Calculated properties

PET-MAD-S 1.6 (machine-learned potential) gives orthorhombic Zn5S3SeTe (Imm2, #44) a volume of 21.9 Å³/atom.
HSE06 gives tetragonal GaCuSe2 (P-4m2, #115) a theoretical smallest direct gap of 0.980 eV. In the lab, GaCuSe2 (chalcopyrite, I-42d) shows a band gap of 1.67 eV (direct).
BLYP predicts that tetragonal VMgGe (P4/nmm, #129) has a density of states within about 0.2 eV of the Fermi level of 0.610 states/eV per atom.
MACE-MPA-0 (machine-learned potential) predicts that rhombohedral Pb2Ge2SeTe3 (R-3m, #166) has a bulk modulus of 44 GPa.
PET-OMat-S (machine-learned potential) gives orthorhombic GaIrS (Pmn21, #31) a bulk modulus of 130 GPa.
GGA-PBEsol gives trigonal Al3ScN4 (P3m1, #156) (-0.5% (0001) biaxial strain) a volume of 11.3 Å³/atom.
PET-OMat-S (machine-learned potential) gives tetragonal BiSnAg4 (P4/mmm, #123) a lowest optical phonon at the zone centre (negative if imaginary) of 37.17 cm⁻¹.
GGA-PBEsol gives tetragonal CuRuLa2C (P4/mmm, #123) a bulk modulus of 99 GPa.
GGA-PBEsol gives Pb2Ti3O8 (C2/m) a hole mass (harmonic mean over directions) of 0.618 m_e, a shear modulus (Hill average) of 40.48 GPa, a Young's modulus (Hill average) of 106.3 GPa, a Poisson's ratio (Hill average) of 0.313 and a longitudinal speed of sound in a polycrystal of 4.791 km/s.
r²SCAN+SOC predicts that monoclinic SnInTlHgI4 (Cm, #8) has an electron effective mass of 0.32 m_e.
optB86b-vdW gives tetragonal CuCaSi3 (I4mm, #107) a volume of 17.0 Å³/atom.
HSE06 gives NbNi2 (Cmcm) (+1.6% biaxial strain in the (001) plane, other dimensions held) (remark: doubtful) a lowest optical phonon at the zone centre (negative if imaginary) of 22.51 cm⁻¹.
r²SCAN+rVV10 predicts that rhombohedral PbInTe (R-3m, #166) has a volume of 37.6 Å³/atom.
LDA gives monoclinic Pb3Ca2BaS6 (C2/m, #12) (remark: doubtful: it includes the strain energy of another functional's geometry) a formation energy of -1.40 eV/atom.
PBEsol+DMFT predicts that MgTaRh2 (P4/mmm) (on the lattice of MgWRh2) has a largest lasting moment of a d shell in the paramagnet of 0.044 μB, a largest instantaneous moment of a d shell of 1.156 μB and a mass enhancement of the quasiparticles of 1.049.
r²SCAN predicts that hexagonal Ni3W (P63/mmc, #194) has a formation energy of 0.01 eV/atom.
GGA-PBEsol predicts that triclinic Hg5CdS2Se4 (P1, #1) (+0.5% (001) biaxial strain) has an energy relative to the unstrained cell of 0.319 meV/atom and a mean in-plane stress, positive in tension of 0.369 GPa.
HISS gives cubic VTl3Se4 (I-43m, #217) (+4.5% (111) biaxial strain) a theoretical smallest direct gap of 2.491 eV.
HSE06 predicts that orthorhombic NiZnSc4Mg4 (Cmmm, #65) has a bulk modulus of 57 GPa.
GGA-PBEsol gives trigonal Cs3FCl2 (P-3m1, #164) a bulk modulus of 17 GPa.
GGA-PBEsol gives rhombohedral AgBa2P (R-3m, #166) a formation energy of -0.60 eV/atom.
GGA-PBEsol gives rhombohedral MnCr3Hf2 (R-3m, #166) (uniaxial strain ∥ [11-20]: +1.2%) (remark: without LO-TO splitting) a highest zone-center phonon of 359 cm-1.
GGA-PBEsol predicts that Al5NP4 (R3m) has a lowest optical phonon at the zone centre (negative if imaginary) of 69.60 cm⁻¹.
PET-MAD-S 1.6 (machine-learned potential) predicts that monoclinic BaGeAs2O8 (C2/m, #12) (-1% (001) biaxial strain) has a volume of 13.8 Å³/atom.